Simulation summary

At the SevenNet-0+D3(BJ) (machine-learned potential) level, LuSr2O3F (space group P4/nmm, #129) shows an energy of formation of -3.38 eV/atom.